1. Sc₅Ru₆Sn (No. 65): DFT-r2SCAN density of states at the Fermi level with spin-orbit coupling 0.75 per eV per atom
2. KAmPo₂ (No. 166): r2SCAN+rVV10 number of electrons in occupied 6p states per Po atom 4.5, normalized first moment of the occupied Po 6p projected density of states about E_F -1.61 eV
3. Sc₂MnGaC (No. 123): DFT-r2SCAN volume per atom 16 Å^3/atom
4. AgCrHfSe₄ (No. 74): DFT-r2SCAN electric field gradient V_zz at Hf -7.47 ×10²¹ V/m², Hf quadrupolar asymmetry parameter η_Q 0.65, magnitude of C_Q(Hf) 608 MHz, highest Hf NQR frequency 125 MHz
5. Nb2VSn (Ama2): DFT-r2SCAN (remark: metallic, and in good metals electrons carry most of the heat) ratio of bulk to shear moduli (K/G) 3.02, longitudinal sound velocity v_L 5.16 km s⁻¹, transverse elastic wave velocity v_t 2.48 km s⁻¹, average elastic wave velocity v_m 2.78 km s⁻¹, Debye temperature θ_D 318 K, minimum lattice thermal conductivity 0.83 W/(m·K)
6. Sr₃Al₄ (No. 71): DFT-r2SCAN shortest Al–Al distance 2.62 Å, nearest-neighbour bond length d(Sr–Al) 3.39 Å
7. Cs₃KAg₂Sb₂ (No. 6): r2SCAN+rVV10 nearest-neighbour bond length d(Ag–Sb) 2.69 Å, nearest-neighbour bond length d(K–Sb) 3.72 Å, nearest-neighbour bond length d(Cs–Sb) 3.73 Å, nearest-neighbour bond length d(Cs–K) 3.77 Å, nearest-neighbour bond length d(Cs–Ag) 3.85 Å
8. CaY₂F₈ (No. 123): r2SCAN shifted to the HSE06 gap refractive index in the long-wavelength limit 1.47, ion-clamped dielectric constant 2.17, refractive index at a wavelength of 589 nm 1.48, Δn(λ → ∞) 0.008, birefringence at 589 nm 0.008, Abbe number 100
9. Zr₅NbRu₆ (No. 71): DFT-r2SCAN elastic shear modulus 84.3 GPa, E-modulus 222 GPa, Poisson's ratio 0.32, ρ 9.39 g/cm³, hydrostatic bulk modulus 201 GPa, Ranganathan–Ostoja-Starzewski anisotropy index 0.29
10. CrVSe₃ (No. 148): DFT-r2SCAN electronic density of states at the Fermi level N(E_F) 0.17 per eV per atom
11. CoNiGa2 (P4/mmm): DFT-r2SCAN electronic density of states at the Fermi level N(E_F) 0.35 per eV per atom
12. TiRuIr₆ (No. 123): DFT-r2SCAN density of states at the Fermi level with spin-orbit coupling 0.78 per eV per atom, cohesive energy per atom with spin-orbit coupling (SOC) 6.51 eV atom⁻¹
13. GdYAg₂O₄ (No. 164): DFT-r2SCAN Curie–Weiss θ -29 K
14. Ti3VIr2 (P-3m1): DFT-r2SCAN ⟨q_Bader⟩(Ti) 1.37 e, ⟨q_Bader⟩(V) 0.31 e, ⟨q_Bader⟩(Ir) -2.21 e
15. Sn₃AsP₂ (No. 139): DFT-r2SCAN bulk modulus 78 GPa
16. V₆O₅F₁₉ (No. 1): DFT-HSE06 theoretical minimum direct energy gap 3.53 eV
17. Zr₂CuIn (No. 123): DFT-r2SCAN elastic shear modulus 42.5 GPa, E-modulus 113 GPa, Poisson's ratio 0.33, ρ 7.69 g/cm³, hydrostatic bulk modulus 110 GPa, Ranganathan–Ostoja-Starzewski anisotropy index 0.42
18. La₄CBi₂ (No. 11): r2SCAN+rVV10 electric field gradient V_zz at C 0.71 ×10²¹ V/m², C quadrupolar asymmetry parameter η_Q 0.40
19. C12H21N2NaS (P-1): r2SCAN + SOC valence-band spin splitting 0.00 meV, valence-band spin-splitting strength α_v 0.00 eV Å, spin-splitting energy ΔE (CB) 0.00 meV, spin-splitting coefficient α for conduction electrons 0.00 eV Å
20. NaLiAs2S4 (P1): DFT-r2SCAN bulk modulus 23 GPa
21. Ni₇IrZn₄ (No. 2), iridium-193 Mössbauer spectra: DFT-r2SCAN Ir isomer shift relative to Ir metal 0.92 mm/s
22. Sr2TiPd4Sb3 (P-4m2): DFT-r2SCAN electric field gradient V_zz at Sr -1.77 ×10²¹ V/m², Sr quadrupolar asymmetry parameter η_Q 0.51, magnitude of C_Q(Sr) 13.1 MHz, highest Sr NQR frequency 2.13 MHz, electric field gradient V_zz at Ti 0.06 ×10²¹ V/m², Ti quadrupolar asymmetry parameter η_Q 0.00
23. BiCuPtSe₃ (No. 19): r2SCAN shifted to the HSE06 gap refractive index in the long-wavelength limit 4.34, ion-clamped dielectric constant 18.9, refractive index at a wavelength of 589 nm 4.64, Δn(λ → ∞) 0.281, birefringence at 589 nm 0.270, absorption threshold for vertical transitions at α = 1 μm⁻¹ 1.10 eV
24. TlFeW₂O₈ (No. 164): r2SCAN+U splitting between the top valence band and the next same-spin band 0.00 eV